| Crystal | Space group | System | Method | Remark | Largest on-site spin moment [μ_B] |
|---|---|---|---|---|---|
| Fe₁₃Si₃ | Pm3̄m | neutral v(Fe) defect (site 4 of 4), supercell of 32 atoms | PBEsol | - | 2.474 |
| Ni8Sb | I4/mmm | (001) surface, 5.4 Å film | r2SCAN+rVV10 | - | 0.689 |
| Mg₂MnBr₆ | P3̄1m | - | SCAN+rVV10 | - | 4.505 |
| ilmenite nickel titanium oxide | R3̄ | Mo(Ni) defect, sublattice concentration 1/8 | r2SCAN+rVV10 | not the ground state; doubtful: the result may have an error that comes from the set-up or the analysis | 1.772 |